{"formula": "RbCl₂", "sg": "I4/mmm", "xc": "r²SCAN", "ΔEf [eV/atom]": -1.54}
{"formula": "Mg5Pb3S4Se2Te2", "sg": "I4mm", "xc": "r²SCAN", "ΔEf [eV/atom]": -0.96}